DFT results

Calculations on a neutral In atom interacting with a neutral Pt atom in vacuum (lowest electronic state found, relative to the separate atoms) with scalar-relativistic Hartree-Fock (remark: not checked against measurements; lacks spin-orbit coupling, which matters here) yield a potential energy of interaction with the atoms 1.8 Å apart of 8.466 eV, a potential energy of interaction with the atoms 2 Å apart of 2.362 eV and a potential energy of interaction with the atoms 2.2 Å apart of 0.005 eV.

With scalar-relativistic LDA, we obtain for a neutral Sc atom interacting with a neutral Y atom in vacuum (lowest electronic state found, relative to the separate atoms) (remark: not checked against measurements) a potential energy of interaction with the atoms 2 Å apart of -0.941 eV, a potential energy of interaction with the atoms 2.2 Å apart of -1.693 eV and a potential energy of interaction with the atoms 2.4 Å apart of -1.869 eV.

With scalar-relativistic PBE0, we obtain for a neutral F atom interacting with a neutral Pb atom in vacuum (lowest electronic state found, relative to the separate atoms) (remark: not checked against measurements) a potential energy of interaction with the atoms 0.25 Å apart of 7156.4 eV, a potential energy of interaction with the atoms 0.3 Å apart of 4611.8 eV, a potential energy of interaction with the atoms 0.35 Å apart of 3114.1 eV, a potential energy of interaction with the atoms 0.4 Å apart of 2186.7 eV, a potential energy of interaction with the atoms 0.45 Å apart of 1576.2 eV and a potential energy of interaction with the atoms 0.5 Å apart of 1154.7 eV.

Calculations on a neutral H atom interacting with a neutral Pd atom in vacuum (lowest electronic state found, relative to the separate atoms) with scalar-relativistic PBE0 (remark: not checked against measurements) yield a potential energy of interaction with the atoms 0.6 Å apart of 55.73 eV, a potential energy of interaction with the atoms 0.7 Å apart of 30.13 eV, a potential energy of interaction with the atoms 0.8 Å apart of 16.15 eV, a potential energy of interaction with the atoms 0.9 Å apart of 8.158 eV, a potential energy of interaction with the atoms 1 Å apart of 3.470 eV and a potential energy of interaction with the atoms 1.1 Å apart of 0.698 eV.

Calculations on an isolated Tl⁰–Tl⁰ atom pair (lowest electronic state found, relative to the separate atoms) with scalar-relativistic r2SCAN (remark: not checked against measurements; lacks spin-orbit coupling, which matters here) yield a potential energy of interaction with the atoms 1.2 Å apart of 176.9 eV, a potential energy of interaction with the atoms 1.3 Å apart of 116.4 eV, a potential energy of interaction with the atoms 1.4 Å apart of 75.99 eV, a potential energy of interaction with the atoms 1.5 Å apart of 49.46 eV, a potential energy of interaction with the atoms 1.6 Å apart of 32.10 eV and a potential energy of interaction with the atoms 1.8 Å apart of 13.15 eV.

With scalar-relativistic Hartree-Fock, we obtain for a neutral Cl atom interacting with a neutral I atom in vacuum (lowest electronic state found, relative to the separate atoms) (remark: not checked against measurements) a potential energy of interaction with the atoms 2 Å apart of 0.510 eV and a potential energy of interaction with the atoms 2.2 Å apart of -0.725 eV.

With scalar-relativistic CCSD(T), we obtain for an isolated pair of neutral S and Rb atoms (lowest electronic state found, relative to the separate atoms) (remark: not checked against measurements) a potential energy of interaction with the atoms 0.2 Å apart of 10961.9 eV, a potential energy of interaction with the atoms 0.25 Å apart of 6726.5 eV, a potential energy of interaction with the atoms 0.3 Å apart of 4380.1 eV, a potential energy of interaction with the atoms 0.35 Å apart of 3016.3 eV, a potential energy of interaction with the atoms 0.4 Å apart of 2178.1 eV and a potential energy of interaction with the atoms 0.45 Å apart of 1609.8 eV.

Calculations on a neutral Sb atom interacting with a neutral Au atom in vacuum (lowest electronic state found, relative to the separate atoms) with scalar-relativistic ωB97M-V (remark: not checked against measurements) yield a potential energy of interaction with the atoms 0.9 Å apart of 521.9 eV, a potential energy of interaction with the atoms 1 Å apart of 331.8 eV, a potential energy of interaction with the atoms 1.1 Å apart of 214.5 eV, a potential energy of interaction with the atoms 1.2 Å apart of 139.5 eV, a potential energy of interaction with the atoms 1.3 Å apart of 89.86 eV and a potential energy of interaction with the atoms 1.4 Å apart of 57.16 eV.